Computed values

| Formula | Space group | Functional | Magnetic moment per atom [Bohr magnetons per atom] |
|---|---|---|---|
| ordered LiMnP0.25As0.75 | P4mm | DFT-PBE | 0.00 |
| NdZn2Si2 | I4/mmm | DFT-PBEsol | 0.71 |